First-principles data

[ωB97X-D3(BJ)] gas-phase abstraction Rh(EtCp)(CO)2 + NH2 → Rh(cyclo[C(CH2CH2)CHCHCHCH])(CO)2 + NH3: reacting C-H bond length in reactant 1 = 1.10 Å, Mayer bond order of the reacting C-H bond in the first reactant = 0.97, Hirshfeld charge of Rh in the first reactant = 0.21 e, partial charge on the reacting carbon atom of the first reactant (Hirshfeld) = -0.12 e
[HSE06 ΔSCF on r2SCAN+rVV10 geometries] β-Si3N4(0001) (6.0 NH2/nm², 6.0 NH/nm²), O atom (in a molecule with no bond to the surface; bonded to H and O; donating an H bond to N; one of 2 alike) of intact adsorbed H2O2, at a coverage of 0.67/nm² (remark: not checked against measurements; less sure, as electrons probably drifted into a level that the hole pulls down): O 1s binding energy shift relative to the O atom bonded to H and O in gas-phase H2O2 = -4.07 eV
[rev-vdW-DF2] Ir(acac)3 on Ir(111) with 23.6 preadsorbed B atoms per nm², 1.61 nm² cell, acac: acetylacetonate (remark: this method missed its lab check on clean surfaces; the search may have missed a lower arrangement of the layer; the clean surface was searched harder than the layer): adsorption energy difference from the bare surface (positive if weaker) = 0.52 eV
[r2SCAN+rVV10 on rev-vdW-DF2 geometries] pristine (001) facet of monoclinic-phase HfO2, ordered monolayer of the carboxylic acid C12H25NO2 (R-COOH → RCOO* + H*, R = 11-aminoundecyl, H* on a surface anion), surface density 3.79 molecules per nm², 1 in each cell (remark: not checked against measurements; the surface may rebuild to a lower form; includes a rearrangement of the surface): ΔE_rxn per molecule (vs uncoated surface + gas, negative if favourable) = -3.66 eV
[rev-vdW-DF2] the reaction (CH3)2NNH2* → N(CH3)2* + NH2* on Ru(0001) precovered with 11.8 F per nm², 1.02 nm² cell (remark: the barrier may be too high, as the path starts above the reactants' lowest state): d_TS(N–N) of the breaking bond = 2.26 Å, absolute value of the transition-state imaginary frequency, frozen slab = 222 1/cm, q_ads(TS), net Bader charge = 0.17 e, ZPE correction to the forward barrier = -0.08 eV
[HSE06 on r2SCAN+rVV10 geometries] free-standing (11-20) film of hexagonal La2O3, space group P-3m1, 8 cation layers thick, indexed in a 3.9 × 3.9 × 6.1 Å basis, double-sided HF adsorption, 2 per side per 41 Å² cell (remark: not checked against measurements; sensitive to the arrangement of H; the k-mesh can miss a band edge): IP (average of both sides) = 5.79 eV, E_ea averaged over the two sides = 0.86 eV, computed band-gap energy (counting any surface states) = 4.9 eV
[HSE06 on r2SCAN geometries] indium gallium oxide (amorphous, 1 In per 5 Ga), O atom (bonded to 3 Ga; 3.20 Å from the defect) at interstitial H (charge -1; as H on metal; nearest metals Ga at 1.6 Å, Ga at 2.3 Å, Ga at 2.4 Å, Ga at 2.9 Å and In at 3.2 Å) (remark: such values missed their lab check; a learned potential made the glass; usually not the lowest form at this charge): C_Q(¹⁷O) = 4.10 MHz
[LAK on r2SCAN geometries] In2O3 in the amorphous phase, O atom (bonded to 4 In; 3.51 Å from the defect) at interstitial H (charge +1; as a hydroxyl; nearest metals In at 2.6 Å, In at 2.7 Å, In at 2.7 Å, In at 2.9 Å and In at 2.9 Å) (remark: such values missed their lab check; a learned potential made the glass): C_Q(¹⁷O) = 2.82 MHz
[DD-r2SCAN] aluminum arsenide AlAs, nickel replacing aluminum, ground-state configuration in each charge state (remark: not checked against measurements): defect relaxation volume in charge state -2 at E_F = E_VBM = -2.0 Å3, V_rel (q = -2, E_F = CBM) = 3.9 Å3, strain derivative of the defect formation energy, dE_f/dε, for biaxial tension in the (001) plane, q = -2, E_F at the VBM = 10 meV/%, dE_f/dε for uniaxial stress ∥ [110] (ε > 0 in tension, q = -2, E_F = E_VBM, min. over orientations) = -3 meV/%, strain coefficient of the formation energy (tension positive) for uniaxial loading along [110] with free lateral relaxation, most positive over orientations, charge -2, Fermi level at E_V = 13 meV/%
[HSE06 ΔSCF on r2SCAN+rVV10 geometries] clean β-Ga2O3(010) surface, C atom (bonded to 3 H and N; one of 8 alike) of intact adsorbed Hf(NMe2)4, at a coverage of 0.73/nm² (remark: not checked against measurements; the surface is metastable, as it has a lower form; partly dissociated, with a bond stretched by over 18%; a bond of the surface opens): C 1s core-level shift (CLS) vs. C bonded to 3 H and N in gas-phase TDMAH, averaged over 8 such atoms = 0.50 eV
[optB88-vdW on rev-vdW-DF2 geometries] unmodified cobalt (0001), ordered monolayer of the phosphonic acid C10H6F17O3P (R-PO(OH)2 → RPO3H* + ½ H2, R = 1H,1H,2H,2H-perfluorodecyl), surface density 3.17 molecules per nm², 1 in each cell (remark: not checked against measurements): ΔE_rxn per molecule (vs uncoated surface + gas, negative if favourable) = -2.89 eV
[r2SCAN+rVV10] initially bare cubic TaN(100), after replacing 10.4 N per nm² by 2 O each, 0.77 nm^2 surface supercell (remark: a rebuilt layer, which a real surface needn't reach; r2SCAN+rVV10's magnetism here may be an artefact; the slab may be too thin; the starting surface has a lower form): mean Bader charge of lifted surface Ta bonded to 5 O from the added atoms, before modification = 1.90 e, final mean Bader charge on lifted surface Ta with 5 bonds to added O = 2.91 e